Simulation summary

According to HSE06, Ir2PtGe4 (space group R-3m) has a computed band-gap energy of 0.00 eV.